Simulation summary

compound  symmetry  functional  work function φ [eV]
B<sub>2</sub>C<sub>2</sub>Er(101) surface  No. 127  DFT-r2SCAN  2.95